Calculated properties

- Hf3Si2 (P4/mbm), neutral Hf vacancy, site 2a at 0 0 0, Hf-rich: r²SCAN defect formation energy 3.49 eV
- hexagonal Mn3Ge (P63/mmc), neutral Mn vacancy, Mn-rich: r²SCAN defect formation energy 0.62 eV